Calculated properties

r²SCAN gives interstitial H in amorphous In-W-Zn oxide (In:W:Zn = 3:1:2) (charge -1, with H bonded to In at 1.84 Å, In at 2.04 Å, In at 2.21 Å, and 2.32 Å from the nearest O) (remark: a learned potential made the glass; this method's wavenumbers just missed their lab check) a highest harmonic wavenumber of H of 1527 cm-1 and a Bader charge of H of -0.46 e. r²SCAN predicts that an O vacancy capturing one H in amorphous In-Sn-O (In:Sn = 1:1) (total charge +1, r(H–Sn) = 1.88 Å, r(H–In) = 2.01 Å, r(H···O) = 2.73 Å to the nearest O) (remark: a learned potential made the glass; this method's wavenumbers just missed their lab check) has a highest harmonic wavenumber of H of 1271 cm-1 and a Bader charge of H of -0.46 e.